Calculated properties

According to HSE06 on r2SCAN geometries, an O atom (neighbours Ga at 1.85 Å (which has 4 O), Ga at 1.87 Å (5 O), Ga at 2.20 Å (5 O); 2.36 Å from the defect) at interstitial H (charge 0; as H on metal; nearest metals Zn at 2.0 Å, Ga at 2.1 Å, Ga at 2.6 Å, Ga at 2.9 Å and Ga at 3.2 Å) in amorphous In-Ga-Zn oxide (In:Ga:Zn = 1:4:1) (remark: a learned potential made the glass; this form is never the stable one in HSE06) has a ¹⁷O isotropic hyperfine coupling constant of -16.2 MHz, a smallest-magnitude principal value of the ¹⁷O hyperfine tensor of -6.3 MHz, an intermediate-magnitude principal component of the oxygen-17 hyperfine interaction of -6.5 MHz and a principal value of A(¹⁷O) with the largest magnitude of -35.8 MHz.
At the r2SCAN with semicore states level, an O atom (bonded to 1 In, 1 Ga and 1 Zn at 1.88 to 2.01 Å) in InGaZnO4 (amorphous, low density, 5.24 g/cm³) (quenched, defect-free, sample ID 2) (remark: such values missed their lab check; a learned potential made the glass) shows a ¹⁷O quadrupolar coupling constant C_Q of -4.49 MHz.
According to PBEsol, wurtzite GaN with Gd on 16.7% of the cation sites ((0001) film at +3% biaxial strain, one quasi-random Ga40Gd8N48 cell) (remark: not checked against measurements) has a stiffened longitudinal acoustic velocity along c of 6.40 km s⁻¹.
According to r2SCAN+rVV10//rev-vdW-DF2, the reaction Ru(dmbd)(CO)3* → Ru(CH3C(CH2)C(CH2)CH2)(CO)3* + H* on Ru/Si-terminated CsCl-type RuSi(110) (dmbd: 2,3-dimethylbutadiene) (remark: this method puts whole depositions too far uphill) has a surface reaction energy ΔE, each adsorbate in its own cell of -1.16 eV.
At the HSE06 (relaxed in HSE06) level, F-doped amorphous In-Ga-O (one F_O, In:Ga = 1:1) (relative to half a molecule each of F2 and O2, electron chemical potential at the CBM, O site originally bonded to Ga at 1.85, 1.88 and 2.04 Å) (remark: a learned potential made the glass; not checked against measurements; one site in one model) shows a defect formation energy, q = -1 of 1.97 eV.
According to ωB97X-D3(BJ), gaseous SnMe3(NHMe) (name: trimethyl(methylamido)tin) has a ZPE correction of 4.414 eV.
At the r2SCAN level, diffusion of the Co vacancy in bulk B20 CoSi (remark: this method missed its lab check; the saddle's electronic state is unsure) shows an Em of 3.40 eV.
According to binary-encounter-Bethe (BEB) theory on Hartree-Fock orbitals with an ωB97M-V threshold, gaseous SOF4 (name: thionyl tetrafluoride) (remark: not checked against measurements) has an electron collisional ionisation rate coefficient in a Maxwellian plasma with kT_e = 2 eV of 1.2e-17 m³/s, an electron collisional ionisation rate coefficient in a Maxwellian plasma with kT_e = 3 eV of 2e-16 m³/s, an electron collisional ionisation rate coefficient in a Maxwellian plasma with kT_e = 5 eV of 2.5e-15 m³/s and an electron collisional ionisation rate coefficient in a Maxwellian plasma with kT_e = 10 eV of 2.3e-14 m³/s.
According to transition-state theory on rev-vdW-DF2//r2SCAN+rVV10, the etch step (*O)3Si(OH) + HF(g) → (*O)3SiF + H2O(g) (HF replacing OH) on α-quartz SiO2(10-10) with 7.6 vicinal silanols per nm² (supercell cross-section 1.31 nm²) (remark: r2SCAN+rVV10 missed its lab check on barriers) has a log10(r/s⁻¹) for barrier crossing per vacant site from the gas at 1 Torr and 25 °C of -7.2, a log10(r/s⁻¹) for barrier crossing per vacant site from the gas at 1 Torr and 250 °C of -3.2, a log10(r/s⁻¹) for barrier crossing per vacant site from the gas at 1 Torr and 600 °C of -1.0, a log10(k/s⁻¹) for barrier crossing from the adsorbed state at 25 °C of -6.8, a log10(k/s⁻¹) for barrier crossing from the adsorbed state at 250 °C of 1.4 and a log10(k/s⁻¹) for barrier crossing from the adsorbed state at 600 °C of 5.8.
According to binary-encounter-Bethe (BEB) theory on Hartree-Fock orbitals with an ωB97M-V threshold, gaseous Ni(EtCp)(OH) (name: (ethylcyclopentadienyl)(hydroxo)nickel) (remark: not checked against measurements; its ionization threshold is unsure; Hartree-Fock's electronic state may differ from DFT's) has a total electron-impact ionization cross section Q_ion(70 eV) of 19.0 Å², a total electron-impact ionization cross section Q_ion(100 eV) of 19.0 Å², a total electron-impact ionization cross section Q_ion(200 eV) of 15.9 Å², a total electron-impact ionization cross section Q_ion(500 eV) of 9.81 Å² and a total electron-impact ionization cross section Q_ion(1000 eV) of 6.10 Å².
According to HSE06 on r2SCAN+rVV10 geometries, a free-standing (110) film of 5 cation layers cut from polar orthorhombic (Pca21) HfO2 (polar axis c, bare) (remark: this method missed its lab check; the k-mesh can miss a band edge) has an IP (bulk VBM, higher-vacuum-level side) of 7.03 eV and an ionisation energy I from bulk Ev at the face with lower E_vac of 6.93 eV.
At the r2SCAN+rVV10 level, a rutile cell of 8 TiO2 formula units with 2 Ti replaced with Al and 1 O atom removed (lowest arrangement found, (101) film strained 50% of the way to the lattice of MoO2, space group P1) (remark: not checked against measurements) shows an effective coordination number of Ti of 5.2, a maximum displacement of titanium atoms from their ideal sites of 0.46 Å and a maximum displacement of oxygen atoms from their ideal sites of 0.29 Å.
According to r2SCAN, substitutional Ti on an In site with added H near the amorphous HfO2/amorphous In2O3 interface (z = 3.0 Å into amorphous In2O3, with z = 0 at interface 1) (remark: one site in one model; not checked against measurements) has a binding energy of H relative to a free H atom (positive if bound), charge state +2 before and after binding of 4.71 eV, an energy released on binding a free H atom, with the Fermi level at the valence-band maximum of amorphous In2O3 of 4.72 eV, a H binding energy with EF at midgap of a-In2O3 (free-atom reference, positive = bound) of 4.38 eV and an energy released on binding a free H atom, with the Fermi level at the conduction-band minimum of amorphous In2O3 of 3.82 eV.
According to transition-state theory on r2SCAN+rVV10, MoO2Cl2 adsorbed on a full inhibitor layer of acetic acid (bound by AcOH → C2H3O2* + ½ H2; 6.7 per nm²), less one molecule per cell, on bare Cu(111) slab (supercell area 1.48 nm², p_gas = 10 Pa) (remark: not checked against measurements; it binds more strongly between the inhibitors; rates may be too high at low temperature; with estimated vibrations) has a lg θeq for molecular adsorption at 400 °C, with no reactions considered of -8.5.
At the r2SCAN+rVV10 level, the etch step *Sr + *OH + HCl(g) → *Sr-Cl + H2O(g) (HCl turning OH into H2O, with its Cl going to Sr) on hydroxylated tetragonal SrTiO3(001), SrO-ended, with 3.3 OH that bridge two Sr and 3.3 lattice OH per nm² (1.21 nm^2 surface supercell) (remark: not checked against measurements; a better way to the gas may need less; no saddle was found; the surface is metastable, as it has a lower form) shows an effective barrier including desorption, defined as the largest rise from any state to a later state of 1.23 eV.
At the r2SCAN-D4/SMD//B3LYP-D4 level, Si-H bond cleavage in Si(GeH3)(SiH3)2-H (SiGe cluster model) by aqueous HF (explicit solvation by 3 further H2O, 1 mol dm⁻³ etchant, by an associative mechanism) (remark: this method missed its lab check; in ωB97M-V/SMD it lies below a neighboring minimum, so is no barrier from that side) shows a G_rel of the 1st TS (Si–F formation with 2-fold H transfer, 25 °C, separated reactants as reference) of 72.9 kJ mol⁻¹.